DFT results

| formula | symmetry | case | method | remark | result |
|---|---|---|---|---|---|
| (010) monoclinic RuBiAs surface | P21/c, no. 14 | 9.7-Å-thick slab | HSE06 | doubtful: it includes the strain energy of another functional's geometry | E_surf 0.86 J m⁻² |
| monoclinic TaMo2S3Se3 | Cm, no. 8 | nanosheet, 1L | HSE06+D3(BJ) | doubtful: it includes the strain energy of another functional's geometry | enthalpy of formation -0.80 eV/atom |